Computed values

When tetragonal TaPt2Ni (I4/mmm, No. 139) is calculated with EAM (force field) (remark: doubtful: it relaxed to a cell whose proportions differ from the given one's by over 8%), the bulk modulus is 213 GPa.
We ran LAK on Si2H2Cl4 (P21/c) (+0.5% uniaxial strain along [001]) (remark: doubtful) and found that its electron effective mass is 1.85 electron masses.
When cubic BaMgYTaO6 (F-43m, No. 216) is calculated with rMS-RPBEl, the hole mass (harmonic mean over directions) is 1.218 m_e.
We ran rVV10 on orthorhombic Ni5B2 (Cmmm, No. 65) and found that its density of states within about 0.2 eV of the Fermi level is 0.869 states/eV per atom, its spin polarisation near the Fermi level is -22.29 %, its largest spin moment on one atom is 0.501 μB, its magnetocrystalline anisotropy (positive for an easy axis) is -0.020 meV/atom, its magnetocrystalline anisotropy per volume (positive for an easy axis) is -0.334 MJ/m³ and its orbital moment of the most magnetic element is 0.016 μB.
We ran rSCAN on cubic Pd7Ge (Fm-3m, No. 225) (+2.4% biaxial strain in the (001) plane) and found that its density of states within about 0.2 eV of the Fermi level is 1.195 states/eV per atom.
We ran PET-OMat-S (machine-learned potential) on FePd4Pt4 (C2/m) (remark: without LO-TO splitting) and found that its highest zone-center phonon is 197 cm⁻¹.
When orthorhombic LaPdSi2 (Cmcm, No. 63) (+2.25% biaxial strain in the (001) plane) is calculated with HISS+SOC, the energy relative to the unstrained cell is 11.08 meV/atom and the mean in-plane stress, positive in tension is 3.933 GPa.
We ran GGA-PBEsol on tetragonal ordered SrHf0.5Ti0.5Se3 (P4mm, No. 99) and found that its volume is 26.2 Å³ per atom.